Tb-doped monoclinic HfO2 (P21/c) with Tb on 12.5% of cation sites and charge-compensating vacancies on 3.12% of O sites, fully relaxed, single Hf28Tb4O62 SQS / r2SCAN (remark: not checked against measurements) / shortest edge of the pseudocubic cell: 5.165 Å / middle edge of the pseudocubic cell: 5.211 Å / longest edge of the pseudocubic cell: 5.327 Å